Crystal, Symmetry, System, Functional, Result
Ba6Ga5N, R-3c, -, LDA, DOS near EF (about ±0.4 eV) 0.498 states/eV per atom
Ta5NbRu6, C2/m, "neutral Ta vacancy (site 1 of 3), 24-atom cell", mBEEF, DOS near EF (about ±0.4 eV) 0.699 states/eV per atom
PtPd3Te8, P-3m1, "S-for-Te substitution (site 4 of 4), x_S = 12.5%", v2-sregTM, DOS near EF (about ±0.4 eV) 0.457 states/eV per atom
Rh3GeBi2, Cm, -, AM05, DOS near EF (about ±0.4 eV) 0.546 states/eV per atom
CaLaFe2O6, Pmn21, "Sc-for-La substitution, 1-in-4 replacement", PBEsol, DOS near EF (about ±0.4 eV) 0.470 states/eV per atom; spin polarization around the Fermi energy -55.54 %; net magnetic moment of the simulation cell (spin only) 25.95 μ_B; largest local magnetic moment (spin contribution) 2.684 μ_B
Cu4Zn3, I4/mmm, "Mg-for-Zn substitution (next to 6 Cu and 8 Zn), 1-in-15 replacement", SG4, DOS near EF (about ±0.4 eV) 0.266 states/eV per atom
Nb6O, C2/m, "F-for-O substitution, 1-in-4 replacement", PBEsol, DOS near EF (about ±0.4 eV) 0.715 states/eV per atom
TaS2, R-3m, "Ru-for-Ta substitution, x_Ru = 12.5%", r²SCAN, DOS near EF (about ±0.4 eV) 0.349 states/eV per atom